DFT results

RbMnCr2O8 (P-1) was studied in r²SCAN+U, where its formation energy equals -1.9 eV atom⁻¹.

Ca₄Ag₃Au (P4/mmm) was studied in r2SCAN, where its formation energy equals -0.4 eV atom⁻¹.

Within r2SCAN, ordered Ba₂Ge₀.₅Si₀.₅ (R3̄m) is found to have a formation energy of -0.5 eV atom⁻¹.

Within r2SCAN, Zr₅ZnSb₂ (I4/mcm) is found to have a formation energy of -0.7 eV atom⁻¹.

hexagonal Mg₂Ni was studied in r2SCAN, where its formation energy equals -0.1 eV atom⁻¹. When it is measured, the formation enthalpy is -51.9 kJ/mol.

Within r2SCAN, Mo5MnRh6 (Cmmm) is found to have a formation energy of -0.2 eV atom⁻¹.

Cu2TeCl2 (P-1) was studied in r²SCAN+rVV10, where its formation energy equals -0.5 eV atom⁻¹.

Within r²SCAN+rVV10, C₁₉H₁₆N₂OS (P1) is found to have a formation energy of -0.1 eV atom⁻¹.

Within r2SCAN, Rh₆CuIn₅ (Cmmm) is found to have a formation energy of -0.4 eV atom⁻¹.

Gd₃Mg₃InGa₂ (P6̄2m) was studied in r2SCAN, where its formation energy equals -0.5 eV atom⁻¹.

Rb2KLuBr6 (Fm-3m) was studied in r²SCAN+rVV10, where its formation energy equals -2.0 eV atom⁻¹.

RbDy₂Cl₇ (Pnma) was studied in r²SCAN+rVV10, where its formation energy equals -2.7 eV atom⁻¹.

Within r2SCAN, SrRh₂Sn (P6₃/mmc) is found to have a formation energy of -0.5 eV atom⁻¹.

Within r2SCAN, TbCoSi (P4/nmm) is found to have a formation energy of -0.7 eV atom⁻¹.

Within r2SCAN, Rb₂PrHoO₄ (P2/m) is found to have a formation energy of -2.9 eV atom⁻¹.

Within r2SCAN, Ti₅Cr (Cmmm) is found to have a formation energy of 0.1 eV atom⁻¹.